## CaPd3 in Pm-3m
r²SCAN results
shortest Ca–Pd distance: 2.89 angstrom

## Fe19Si12O48 in P-1, No. 2
r²SCAN+U results
shortest Si–O distance: 1.60 angstrom
shortest Fe–O distance: 1.93 angstrom

## LaTa4Ge2 in Cmmm, No. 65
r²SCAN results
nearest-neighbour Ge–Ge distance: 2.61 angstrom
shortest Ta–Ge distance: 2.64 angstrom
shortest La–Ge distance: 3.17 angstrom

## Ba3GaSn2O9 in P-3m1, No. 164
r²SCAN results
shortest Ga–O distance: 2.01 angstrom
shortest Sn–O distance: 2.06 angstrom
shortest Ba–O distance: 2.87 angstrom

## Zr6CoAl2 in P-62m
r²SCAN results
shortest Zr–Co distance: 2.58 angstrom
shortest Zr–Al distance: 2.94 angstrom

## CuMnWO6 in P42nm
r²SCAN+U results
shortest Mn–O distance: 1.89 angstrom
shortest W–O distance: 1.91 angstrom
shortest Cu–O distance: 1.98 angstrom

## Li2MgW2O8 in P-1, No. 2
r²SCAN results
shortest W–O distance: 1.76 angstrom
shortest Li–O distance: 1.98 angstrom
shortest Mg–O distance: 2.05 angstrom

## Rb3WCl7 in P4/mbm
r²SCAN+U+rVV10 results
shortest W–Cl distance: 2.37 angstrom
shortest Rb–Cl distance: 3.29 angstrom

## C4H4FN3O in P21/c, No. 14
r²SCAN+rVV10 results
shortest H–N distance: 1.01 angstrom
shortest C–H distance: 1.08 angstrom
shortest C–O distance: 1.25 angstrom
shortest C–N distance: 1.33 angstrom
shortest C–F distance: 1.35 angstrom

## Sr3CrN4 in Pbca
r²SCAN results
shortest Cr–N distance: 1.72 angstrom
shortest Sr–N distance: 2.50 angstrom

## ThOI in R-3m
r²SCAN+rVV10 results
shortest Th–O distance: 2.33 angstrom
shortest Th–I distance: 3.31 angstrom

## MgCoF6 in P-31c, No. 163
r²SCAN+U results
shortest Co–F distance: 1.79 angstrom
shortest Mg–F distance: 2.00 angstrom

## Na2YAcSe4 in P2/m
r²SCAN+rVV10 results
shortest Y–Se distance: 2.89 angstrom
shortest Na–Se distance: 2.99 angstrom
shortest Ac–Se distance: 3.06 angstrom

## CrPS4 (chromium phosphorus tetrasulfide) in P-1, No. 2
r²SCAN+rVV10 results
shortest P–S distance: 2.00 angstrom
shortest Cr–S distance: 2.42 angstrom

## Y3Co2Ga4 in C2/m
r²SCAN results
shortest Co–Ga distance: 2.39 angstrom
shortest Y–Co distance: 2.97 angstrom
shortest Y–Ga distance: 3.00 angstrom

## Pd3AuSn2 in P-3m1
r²SCAN results
shortest Pd–Sn distance: 2.67 angstrom
shortest Pd–Au distance: 2.87 angstrom